With a fit to the RPA's screening (on r2SCAN's bands), we obtain for MgReCN [P6₃mc, no. 186] an inverse range of the screening of 1.49 Å⁻¹.

Calculations on ordered Hg₀.₅Zn₀.₅Te [I4̄2d, no. 122] with a fit to the RPA's screening (on r2SCAN's bands) yield an inverse range of the screening of 1.15 Å⁻¹.